First-principles data

Compound & Case & Functional & Result \\
\hline
(Y, Mo) co-doped monoclinic HfO$_2$ (P21/c) with 6.25% Y and 3.12% Mo on the cation sites & stress-free, one quasi-random Hf29Y2MoO64 cell & r2SCAN+rVV10 & average Bader charge of Y 2.24 e; average Bader charge of Hf 2.72 e; average Bader charge of Mo 2.85 e; average Bader charge of O -1.35 e \\
polar orthorhombic (Pca21) ZrO$_2$ with Y on 3.12% of the cation sites and Cl on 1.56% of the anion sites & stress-free, one quasi-random Zr31YO63Cl cell & r2SCAN+rVV10 & average Bader charge of Y 2.26 e; average Bader charge of Zr 2.68 e; average Bader charge of O -1.35 e; average Bader charge of Cl -0.69 e \\